Simulation summary

The etch step (*Si)2(*SiH)SiH + HCl(g) → (*Si)(*SiH)SiHCl + *SiH (HCl breaking the Si-Si back bond; biaxially strained by -2%) on (2×1) Si(100) with one hydrogen atom chemisorbed on each atom of the surface dimers (in-plane cell area of 1.14 nm²) was studied in rev-vdW-DF2//r²SCAN+rVV10 (remark: not checked against measurements), where its adsorption energy before reaction (negative if bound) equals -0.17 eV and its reaction energy (from the separated reactants to the product) equals -0.13 eV.